Calculated properties

hybrid DFT (HSE06) predicts that MnCoFe6Pd2Ni2 [Pm] (1 + 1 superlattice) has a DOS within ~0.4 eV of EF of 0.358 states/eV per atom, a spin polarization near EF of -45.03 % and a largest single-site spin moment (m_max) of 3.718 μB.
PBEsol+D3(BJ) gives BaCaAg4 [Pmmm] (1 + 1 superlattice) (remark: doubtful: it relaxed to a cell whose proportions differ from the given one's by over 8%) a DOS within ~0.4 eV of EF of 0.411 states/eV per atom.
DFT (PBEsol) gives tetragonal Ni2CuAuSn8 [P4/mmm, #123] (superlattice with a 1 + 1 repeat) a DOS within ~0.4 eV of EF of 0.425 states/eV per atom.
DFT-LDA predicts that cubic Mg2YAg [F-43m, #216] has a DOS within ~0.4 eV of EF of 0.635 states/eV per atom.
r2SCAN-L predicts that monoclinic Zr6Si2BC [C2/m, #12] (superlattice with a 1 + 1 repeat) has a DOS within ~0.4 eV of EF of 0.687 states/eV per atom.
MS2 gives hexagonal Ti2GaGe [P6_3/mmc, #194] a DOS within ~0.4 eV of EF of 0.595 states/eV per atom.
TPSS gives tetragonal Th2CuAgAs2O2 [P-4m2, #115] a DOS within ~0.4 eV of EF of 0.046 states/eV per atom.
DFT (r2SCAN) predicts that orthorhombic AgAu [Pmma, #51] (superlattice with a 3 + 3 repeat) (remark: doubtful: the k-mesh, or the interpolation on it, may be too coarse) has a DOS within ~0.4 eV of EF of 0.256 states/eV per atom.
DFT (r2SCAN) gives orthorhombic GdErB3C2 [Amm2, #38] (superlattice with a 1 + 1 repeat) a DOS within ~0.4 eV of EF of 0.327 states/eV per atom, a spin polarization near EF of -16.98 % and a largest single-site spin moment (m_max) of 6.957 μB.
hybrid DFT (HSE06) gives cubic VRu3 [Pm-3m, #221] a DOS within ~0.4 eV of EF of 0.874 states/eV per atom.
DFT (PBEsol) gives tetragonal NbFeNi2 [P4/mmm, #123] a DOS within ~0.4 eV of EF of 0.792 states/eV per atom, a spin polarization near EF of -48.46 %, a largest single-site spin moment (m_max) of 0.893 μB, a MAE (positive for easy axis) of 0.003 meV atom⁻¹, a MAE density (easy axis if positive) of 0.038 MJ/m³ and an element-resolved orbital moment for the most magnetic element of 0.035 μB.
r2SCAN+rVV10 predicts that hexagonal NbNi3 [P6_3/mmc, #194] has a DOS within ~0.4 eV of EF of 0.565 states/eV per atom.
DFT (r2SCAN) predicts that orthorhombic Sn3Se [Pmm2, #25] has a DOS within ~0.4 eV of EF of 0.395 states/eV per atom.
WC gives orthorhombic Y2Fe2In [Cmmm, #65] a DOS within ~0.4 eV of EF of 0.951 states/eV per atom.
DFT (r2SCAN) predicts that rhombohedral WPd2Cd [R-3m, #166] has a DOS within ~0.4 eV of EF of 0.710 states/eV per atom.
OFR2 gives HgGeSb2 [I-42d] a DOS within ~0.4 eV of EF of 0.115 states/eV per atom.
HISS predicts that SbRh3 [Pm-3m] has a DOS within ~0.4 eV of EF of 0.243 states/eV per atom.
SOGGA gives CoSi [Pnma] a DOS within ~0.4 eV of EF of 0.547 states/eV per atom.
HLE17 gives tetragonal Rh3Pt [I4/mmm, #139] a DOS within ~0.4 eV of EF of 1.691 states/eV per atom.
DFT (PBEsol) predicts that monoclinic ZnRuPt3 [P2/m, #10] (superlattice with a 1 + 1 repeat) has a DOS within ~0.4 eV of EF of 1.058 states/eV per atom.
HISS predicts that LaVN2 [P4/mmm] has a DOS within ~0.4 eV of EF of 0.129 states/eV per atom.
AM05 predicts that WFePt2 [P4/mmm] has a DOS within ~0.4 eV of EF of 0.692 states/eV per atom, a spin polarization near EF of -32.76 % and a largest single-site spin moment (m_max) of 2.911 μB.
DFT (PBEsol) predicts that orthorhombic TaSi [Pnma, #62] has a DOS within ~0.4 eV of EF of 0.531 states/eV per atom.
vdW-DF-C09 predicts that tetragonal Nb2Co2In [P4/mbm, #127] has a DOS within ~0.4 eV of EF of 0.718 states/eV per atom.
rVV10 gives orthorhombic ruthenium diboride [Pmmn, #59] a DOS within ~0.4 eV of EF of 0.275 states/eV per atom.
DFT-LDA gives trigonal ordered Nb2Co3Si0.5Ge0.5 [P-3m1, #164] (superlattice with a 1 + 1 repeat) a DOS within ~0.4 eV of EF of 1.163 states/eV per atom.
hybrid DFT (HSE06) gives orthorhombic MoNi [Pmma, #51] a DOS within ~0.4 eV of EF of 0.570 states/eV per atom.
r2SCAN+rVV10 gives Zr8FeNiCo2 [P422] (1 + 1 superlattice) a DOS within ~0.4 eV of EF of 1.062 states/eV per atom.
DFT-LDA gives LiPdAu [P-4m2] (2 + 2 superlattice) a DOS within ~0.4 eV of EF of 0.420 states/eV per atom.
DFT (r2SCAN) predicts that tetragonal Gd2SbO2 [I4/mmm, #139] has a DOS within ~0.4 eV of EF of 0.140 states/eV per atom, a spin polarization near EF of -2.27 % and a largest single-site spin moment (m_max) of 6.912 μB.
DFT (PBEsol) predicts that tetragonal RuNiAu2 [P4mm, #99] has a DOS within ~0.4 eV of EF of 1.046 states/eV per atom.
PBEsol+SOC predicts that Ta3Ti3WIr5 [Cmm2] (1 + 1 superlattice) has a DOS within ~0.4 eV of EF of 0.685 states/eV per atom.